Computed values

compound & symmetry & case & theory & remark & surface energy σ [J/m2] & expt. \\
\hline
Ti-Nb-Cu compound TiNbCu$_{2}$ & P2/m, No. 10 & (100) surface, 14.4-Å-thick slab & r²SCAN & doubtful: it includes the strain energy of another functional's geometry & 2.23 & - \\
InSbTe3 & Cc & (010) surface, 12.2 Å film & PBE & - & 0.13 & - \\
PtNiSi$_{2}$ (platinum nickel silicide) & Pmc2$_{1}$, No. 26 & (010) surface, 5.8-Å-thick slab & PBEsol & - & 2.30 & - \\
Mg2SSe & R3m & (11-20) surface, 4.1 Å film & PBE & - & 0.41 & - \\
(001)-oriented B20 NiSi surface & - & 8.9-Å-thick slab & PET-OMAD-S (machine-learned potential) & - & 0.98 & - \\
(100)-oriented ferroelectric orthorhombic ZrO$_{2}$ surface & - & 5.2-Å-thick slab & rigid-ion Morse (force field) & - & 2.42 & ZrO2 (phase not stated): mean surface energy = 0.6 J/m² \\
(110)-oriented bcc Au surface & - & 11.5-Å-thick slab & WC & doubtful: it includes the strain energy of another functional's geometry & 1.02 & Au (Fm-3m): mean surface energy = 1.41 J/m² (at melting point, in vacuum, zero creep) \\
(110)-oriented zincblende AlAs surface & F$\bar{4}$3m, No. 216 & 6.1-Å-thick slab & PET-MAD-S 1.6+D3(BJ) (machine-learned potential) & - & 1.03 & - \\
(110)-oriented Ta$_{2}$V$_{3}$CN$_{4}$ surface & I4/mmm, No. 139 & 4.2-Å-thick slab & PBEsol & - & 1.33 & - \\
(110)-oriented ordered LiCl$_{0.5}$Br$_{0.5}$ surface & P4/mmm, No. 123 & 10.7-Å-thick slab & PBE & - & 0.08 & - \\
Pd & Fm-3m & (111) surface, 4.5 Å film & PBE & - & 1.36 & Pd (fcc, Fm-3m): mean surface energy = 2.1 J/m² \\
Co-Pd compound Co$_{2}$Pd & I4/mmm, No. 139 & (110) surface, 3.7-Å-thick slab & PBEsol & - & 2.33 & - \\